trigonal GeTiCSn [P3m1, no. 156], at the lattice parameters of GeSiCSn by r²SCAN → mean distance to the nearest neighbour 2.144 Å, mean distance from the Ti site to its first shell of neighbours 1.971 Å
HfTi3O8 [Cm], +2.4% shear strain between [001] and [010] by GGA-PBEsol → mean distance to the nearest neighbour 1.867 Å, shortest distance from Ti to its first shell of neighbours 1.761 Å, longest distance from Ti to its first shell of neighbours 2.178 Å
tetragonal Sr₂HfZrO₆ [I4/m, no. 87], at the lattice parameters of Sr₂HfTiO₆ by DFT-LDA → mean distance to the nearest neighbour 2.097 Å, mean distance from the Zr site to its 6 nearest neighbours 2.026 Å
NaCl-type ZrB [Fm-3m], on the lattice of ZrC by GGA-PBE → mean distance to the nearest neighbour 2.355 Å, mean distance from the B site to its 6 nearest neighbours 2.355 Å